* Al2NP (R3m), (0001) biaxial strain, ε = -1.5%: PBE+D3(BJ) energy relative to the unstrained cell 4.552 meV/atom, mean in-plane stress, positive in tension -3.288 GPa
* CuGaSSe (Cc), (001) biaxial strain, ε = -0.75%: DFT-PBE energy relative to the unstrained cell 0.631 meV/atom, mean in-plane stress, positive in tension -0.653 GPa
* ordered BaZr0.5Ti0.5O3 (P4/mmm), ε_[110] = -1.5%, uniaxial: DFT-r2SCAN energy relative to the unstrained cell 2.818 meV/atom, uniaxial stress, positive in tension -4.087 GPa
* Nb4CN3 (Imm2), ε_[010] = +1.2%, uniaxial: MACE-MPA-0 (machine-learned potential) energy relative to the unstrained cell 2.795 meV/atom, uniaxial stress, positive in tension 6.726 GPa